ordered BaAl0.5Ga1.5O4 in P3 was studied in HSE06 (remark: doubtful: the cell and its end members may not have kept one structure), where its E_mix (ref. BaAl2O4 and BaGa2O4, both P6322) equals 1.552 meV atom⁻¹.
Within LAK, ordered BaAl1.5Ga0.5O4 in P3 (remark: doubtful: it includes the strain energy of another functional's geometry) is found to have an E_mix (ref. BaAl2O4 and BaGa2O4, both P6322) of 2.118 meV atom⁻¹.